Computed values

Calculations on a Zn atom (bonded to 5 O; 3.77 Å from the defect) at interstitial H (charge +1; as a hydroxyl; nearest metals In at 2.6 Å, In at 2.7 Å, Ga at 3.0 Å, Ga at 3.0 Å and Zn at 3.4 Å) in amorphous InGaZnO4 with LAK on r2SCAN geometries (remark: such values missed their lab check; a learned potential made the glass; the sign means little, as η is near 1) yield a C_Q (e²qQ/h) of ⁶⁷Zn of 28.8 MHz. With HSE06 on r2SCAN geometries, we obtain for a Zn atom (bonded to 4 O; 3.94 Å from the defect) at an O vacancy holding two H (charge +2; as one H on metal and a hydroxyl; the missing O was bonded to 3 In and 1 Zn; nearest metals Zn at 2.1 Å, In at 2.1 Å, In at 2.2 Å, In at 2.7 Å and Zn at 2.8 Å) in amorphous In-Zn mixed oxide with a molar In-to-Zn ratio of 1:3 (remark: such values missed their lab check; a learned potential made the glass) a C_Q (e²qQ/h) of ⁶⁷Zn of -25.3 MHz. Calculations on a Zn atom (bonded to 4 O; to 5 O without the defect; 3.29 Å from the defect) at interstitial H (charge -1; as H on metal; nearest metals Zn at 1.7 Å, In at 2.0 Å, Zn at 2.4 Å, Ga at 3.2 Å and In at 3.2 Å) in amorphous mixed oxide of indium, gallium and zinc in the atomic proportions 4:2:3 with LAK on r2SCAN geometries (remark: such values missed their lab check; a learned potential made the glass; usually not the lowest form at this charge) yield a C_Q (e²qQ/h) of ⁶⁷Zn of -15.3 MHz. Calculations on a Zn atom (bonded to 4 O; to 5 O without the defect; 3.07 Å from the defect) at an O vacancy (charge +2; the missing O was bonded to 1 In and 3 Zn; nearest metals Zn at 1.9 Å, In at 2.1 Å, Zn at 2.2 Å, Zn at 3.1 Å and Zn at 3.2 Å) in amorphous In-Zn mixed oxide with a molar In-to-Zn ratio of 1:1 with r2SCAN meta-GGA (remark: such values missed their lab check; a learned potential made the glass) yield a C_Q (e²qQ/h) of ⁶⁷Zn of -35.9 MHz and an EFG asymmetry parameter η of 0.38. With r2SCAN meta-GGA, we obtain for a Zn atom (bonded to 4 O; 2.83 Å from the defect) at an O vacancy (charge +2; the missing O was bonded to 1 In, 1 Ga and 2 Zn; nearest metals In at 2.4 Å, Zn at 2.5 Å, Zn at 2.8 Å, Ga at 3.0 Å and Ga at 3.3 Å) in amorphous mixed oxide of indium, gallium and zinc in the atomic proportions 1:3:2 (remark: such values missed their lab check; a learned potential made the glass) a C_Q (e²qQ/h) of ⁶⁷Zn of 25.4 MHz and an EFG asymmetry parameter η of 0.34. With r2SCAN meta-GGA, we obtain for a Zn atom (bonded to 4 O; 3.31 Å from the defect) at interstitial H (charge +1; as a hydroxyl; nearest metals Zn at 2.5 Å, Zn at 2.5 Å, Zn at 2.6 Å, Zn at 2.7 Å and Ga at 3.2 Å) in amorphous mixed oxide of indium, gallium and zinc in the atomic proportions 1:1:4 (remark: such values missed their lab check; a learned potential made the glass) a C_Q (e²qQ/h) of ⁶⁷Zn of 23.4 MHz and an EFG asymmetry parameter η of 0.75. With HSE06 on r2SCAN geometries, we obtain for a Zn atom (bonded to 4 O; 3.65 Å from the defect) at an O vacancy holding one H (charge +1; as H on metal; the missing O was bonded to 2 Ga and 1 Zn; nearest metals Ga at 1.8 Å, Zn at 2.1 Å, Ga at 2.3 Å, Zn at 2.9 Å and In at 3.2 Å) in amorphous mixed oxide of indium, gallium and zinc in the atomic proportions 2:1:2 (remark: such values missed their lab check; a learned potential made the glass; the sign means little, as η is near 1) a C_Q (e²qQ/h) of ⁶⁷Zn of -14.2 MHz. Calculations on a Zn atom (bonded to 4 O; 2.55 Å from the defect) at interstitial H (charge -1; as a hydroxyl; nearest metals Zn at 2.4 Å, Zn at 2.5 Å, In at 2.8 Å, In at 2.9 Å and In at 2.9 Å) in amorphous mixed oxide of indium, gallium and zinc in the atomic proportions 2:2:1 with r2SCAN meta-GGA (remark: such values missed their lab check; a learned potential made the glass; metals trap two of the electrons, and in HSE06 such forms are almost never as stable as charge +1; includes a lasting rearrangement of the glass) yield a C_Q (e²qQ/h) of ⁶⁷Zn of 34.0 MHz and an EFG asymmetry parameter η of 0.54. With HSE06 on r2SCAN geometries, we obtain for a Zn atom (bonded to 4 O; 3.66 Å from the defect) at interstitial H (charge +1; as a hydroxyl; nearest metals Zn at 2.5 Å, Zn at 2.7 Å, Zn at 2.8 Å, Ga at 2.8 Å and Ga at 3.1 Å) in amorphous Ga-Zn mixed oxide with a molar Ga-to-Zn ratio of 1:2 (remark: such values missed their lab check; a learned potential made the glass; includes a lasting rearrangement of the glass) a C_Q (e²qQ/h) of ⁶⁷Zn of -18.2 MHz. With HSE06 on r2SCAN geometries, we obtain for a Zn atom (bonded to 5 O; to 4 O without the defect; 3.24 Å from the defect) at an O vacancy (charge 0; the missing O was bonded to 4 In; nearest metals In at 1.7 Å, In at 1.9 Å, In at 2.1 Å, In at 2.6 Å and Zn at 3.2 Å) in amorphous In-Ga-Zn oxide (In:Ga:Zn = 5:1:3) (remark: such values missed their lab check; a learned potential made the glass; it may ionize in a larger cell) a C_Q (e²qQ/h) of ⁶⁷Zn of 8.6 MHz. Calculations on a Zn atom (bonded to 4 O; 3.64 Å from the defect) at an O vacancy holding one H (charge +1; as H on metal; the missing O was bonded to 2 In and 2 Ga; nearest metals Ga at 1.8 Å, Ga at 2.0 Å, In at 2.3 Å, In at 2.4 Å and Ga at 3.4 Å) in amorphous mixed oxide of indium, gallium and zinc in the atomic proportions 4:1:1 with r2SCAN meta-GGA (remark: such values missed their lab check; a learned potential made the glass) yield a C_Q (e²qQ/h) of ⁶⁷Zn of -26.5 MHz and an EFG asymmetry parameter η of 0.87. With LAK on r2SCAN geometries, we obtain for a Zn atom (bonded to 5 O; 3.78 Å from the defect) at an O vacancy (charge +2; the missing O was bonded to 1 In, 2 Ga and 1 Zn; nearest metals Zn at 2.3 Å, In at 2.6 Å, Ga at 2.8 Å, Ga at 2.9 Å and Ga at 3.1 Å) in amorphous mixed oxide of indium, gallium and zinc in the atomic proportions 1:3:6 (remark: such values missed their lab check; a learned potential made the glass) a C_Q (e²qQ/h) of ⁶⁷Zn of 26.5 MHz. Calculations on a Zn atom (bonded to 4 O; 3.27 Å from the defect) at an O vacancy (charge +2; the missing O was bonded to 4 Zn; nearest metals Zn at 1.9 Å, Zn at 2.3 Å, Zn at 2.3 Å, Zn at 2.6 Å and Zn at 3.1 Å) in amorphous In-Zn oxide (In:Zn = 1:5) with r2SCAN meta-GGA (remark: such values missed their lab check; a learned potential made the glass) yield a C_Q (e²qQ/h) of ⁶⁷Zn of -15.8 MHz and an EFG asymmetry parameter η of 0.53. With r2SCAN meta-GGA, we obtain for a Zn atom (bonded to 3 O; to 4 O without the defect; 1.66 Å from the defect) at an O vacancy (charge 0; the missing O was bonded to 2 In and 2 Zn; nearest metals Zn at 1.7 Å, In at 1.7 Å, In at 2.3 Å, Zn at 3.0 Å and Ga at 3.5 Å) in amorphous mixed oxide of indium, gallium and zinc in the atomic proportions 1:1:2 (remark: such values missed their lab check; a learned potential made the glass; the structure isn't a minimum in HSE06) a C_Q (e²qQ/h) of ⁶⁷Zn of 8.1 MHz and an EFG asymmetry parameter η of 0.58. Calculations on a Zn atom (bonded to 4 O at 1.93 to 2.12 Å) in amorphous mixed oxide of indium, gallium and zinc in the atomic proportions 3:1:2 (defect-free, quenched sample 5) with LAK on r2SCAN geometries (remark: such values missed their lab check; a learned potential made the glass) yield a C_Q (e²qQ/h) of ⁶⁷Zn of -22.2 MHz. Calculations on a Zn atom (bonded to 4 O and 1 H; to 4 O without the defect; 1.86 Å from the defect) at interstitial H (charge -1; as H on metal; nearest metals Zn at 1.6 Å, Zn at 1.9 Å, Zn at 2.8 Å, Zn at 3.0 Å and In at 3.1 Å) in amorphous mixed oxide of indium, gallium and zinc in the atomic proportions 2:1:3 with HSE06 on r2SCAN geometries (remark: such values missed their lab check; a learned potential made the glass; the structure isn't a minimum in HSE06; usually not the lowest form at this charge) yield a C_Q (e²qQ/h) of ⁶⁷Zn of -18.5 MHz.